Computed values

B₂Se₄Sn in I422, tetragonal / GGA-PBEsol / volume: 20.8 Å³ per atom
MoSi₂V₃ in Cmmm, orthorhombic / GGA-PBEsol (remark: without LO-TO splitting) / highest zone-center phonon frequency: 388 cm⁻¹
Ta2CoNi3 in R-3m / PBEsol+SOC (remark: doubtful: it includes the strain energy of another functional's geometry) / energy of mixing from TaCo2 and TaNi2 in the Fd-3m structure: -10.31 meV/atom
Al₄AsSb₃ in P4̄m2, tetragonal, -2% uniaxial strain along [100] / r²SCAN / lattice constant c: 12.21 Å / density: 4.139 g/cm³ / mean distance to the nearest neighbour: 2.594 Å / shortest distance from Sb to its first shell of neighbours: 2.641 Å / longest distance from Sb to its first shell of neighbours: 2.656 Å / mean transverse strain: 0.488 %